Computed values

clean Cu(111), ordered monolayer of the amine C18H39N (R-NH2 → RNH2*, R = octadecyl), packing density 4.55 molecules/nm², 1 per supercell
functional: optB88-vdW on rev-vdW-DF2 geometries
remark: this kind of calculation missed its lab check; such changes were mostly too negative; noisy by about 0.05 eV
work function difference (coated minus uncoated): -2.65 eV

pristine Cu2O(111), ordered monolayer of the amine C18H39N (R-NH2 → RNH2*, R = octadecyl), packing density 4.84 molecules/nm², 3 per supercell
functional: BEEF-vdW on rev-vdW-DF2 geometries
remark: this kind of calculation missed its lab check; such changes were mostly too negative; a non-stoichiometric surface may be more stable; not every molecule is bonded to the surface; includes a rearrangement of the surface
ΔΦ (vacuum level shift, no band bending): -2.50 eV

clean Mo(110), ordered monolayer of the phosphonic acid C8H19O3P (R-PO(OH)2 → RPO3H* + ½ H2, R = octyl), packing density 3.58 molecules/nm², 1 per supercell
functional: optB88-vdW on rev-vdW-DF2 geometries
remark: this kind of calculation missed its lab check; such changes were mostly too negative; noisy by about 0.05 eV
work function difference (coated minus uncoated): -1.78 eV

clean Co(0001), ordered monolayer of the phosphonic acid C2H7O3P (R-PO(OH)2 → RPO3H* + ½ H2, R = ethyl), packing density 3.17 molecules/nm², 1 per supercell
functional: r²SCAN+rVV10 on rev-vdW-DF2 geometries
remark: this kind of calculation missed its lab check; such changes were mostly too negative
work function difference (coated minus uncoated): -1.59 eV